First-principles data

formula & symmetry & theory & result \\
\hline
trigonal Ag2MnS6Ti2 & P-31m & DFT-r2SCAN & effective hole mass parallel to the ab plane 2.0 mₑ; hole effective mass along c 1.4 mₑ \\
tetragonal Br2Cs2GeI2 & I4/mmm & r²SCAN+rVV10 & effective hole mass parallel to the ab plane 0.082 mₑ \\
orthorhombic CuHfKSSe2 & Cmcm & DFT-r2SCAN & mh* along a 0.25 mₑ; hole effective mass along c 0.91 mₑ; hole eff. mass (b direction) 6.3 mₑ \\
NaAs2S3 & Cm & r²SCAN+rVV10 & hole mass mh at 11 degrees from [10−1] 0.99 mₑ; hole mass mh at 14 degrees from [101] 2.0 mₑ; hole eff. mass (b direction) 3.0 mₑ \\
tetragonal HgMg2S4Zn & I-42m & DFT-r2SCAN & effective hole mass parallel to the ab plane 0.99 mₑ; hole effective mass along c 1.3 mₑ \\
orthorhombic Fr3H7Ru & Fmm2 & DFT-r2SCAN & hole eff. mass (b direction) 13 mₑ; mh* along a 17 mₑ; hole effective mass along c 18 mₑ \\
hexagonal BO9Pr3W & P6_3 & DFT-r2SCAN & effective hole mass parallel to the ab plane 15 mₑ; hole effective mass along c 2.3 mₑ \\
monoclinic C10H16N10S2Zn & C2/c & r²SCAN+rVV10 & effective hole mass along a direction tilted 5° from the c axis 13 mₑ; hole eff. mass (b direction) 20 mₑ \\
monoclinic C2NaO6Tm & C2/c & DFT-r2SCAN & hole mass mh at 11 degrees from [101] 1.8 mₑ; hole eff. mass (b direction) 1.9 mₑ; hole mass mh at 6 degrees from [10−1] 17 mₑ \\
monoclinic C4H17N2O12P3Zn2 & Pc & r²SCAN+rVV10 & hole eff. mass (b direction) 4.7 mₑ; hole effective mass along c 36 mₑ \\
trigonal F2O6P2Sb & P-3 & r²SCAN+rVV10 & effective hole mass parallel to the ab plane 12 mₑ \\
rhombohedral Gd3InO6 & R-3 & DFT-r2SCAN & effective hole mass parallel to the ab plane 3.8 mₑ; hole effective mass along c 5.7 mₑ \\
tetragonal Au2Se2Sr & I4_1/amd & r²SCAN+rVV10 & effective hole mass parallel to the ab plane 0.43 mₑ; hole effective mass along c 2.2 mₑ \\
monoclinic Cl4CoF2K2 & C2/m & r²SCAN+U & hole eff. mass (b direction) 0.99 mₑ; hole effective mass along c 1.1 mₑ; effective mass of holes normal to the (100) plane 25 mₑ \\
monoclinic CrF7Y & P2_1/c & r²SCAN+U & m* of holes at 3° from the a-axis 9.9 mₑ; hole eff. mass (b direction) 18 mₑ \\
monoclinic Br2O2Pb & C2/m & r²SCAN+rVV10 & mh* along a 2.0 mₑ; hole eff. mass (b direction) 2.8 mₑ; hole effective mass perpendicular to the ab plane 27 mₑ \\
Hg2Sn3S8 & C2/m & r²SCAN+rVV10 & hole eff. mass (b direction) 0.36 mₑ; hole effective mass at 6° from the c* axis 1.4 mₑ; m* of holes at 6° from the a-axis 3.2 mₑ \\
monoclinic C16H14N2OS & P2_1 & r²SCAN+rVV10 & mh* along a 1.4 mₑ; hole eff. mass (b direction) 9.8 mₑ; hole effective mass perpendicular to the ab plane 32 mₑ \\
monoclinic AmCs2F4O2 & C2/m & DFT-r2SCAN & hole eff. mass (b direction) 8.7 mₑ \\
orthorhombic CsMnTe3Y & Cmcm & r²SCAN+rVV10 & mh* along a 0.36 mₑ; hole effective mass along c 2.2 mₑ; hole eff. mass (b direction) 2.8 mₑ \\
triclinic C10H9Cl2NO3 & P-1 & r²SCAN+rVV10 & mh* along a 3.7 mₑ \\
triclinic C14H11GdN2O11 & P-1 & r²SCAN+rVV10 & mh* (8° from a*) 5.0 mₑ; mh* (16° from b*) 15 mₑ; effective hole mass along a direction tilted 18° from the c axis 32 mₑ \\
hexagonal Ba3MgO9Ru2 & P6_3/mmc & DFT-r2SCAN & effective hole mass parallel to the ab plane 6.1 mₑ; hole effective mass along c 2.6 mₑ \\
orthorhombic Ag2GeS4Sr & Pmn2_1 & r²SCAN+rVV10 & hole eff. mass (b direction) 0.45 mₑ; mh* along a 1.8 mₑ; hole effective mass along c 2.2 mₑ \\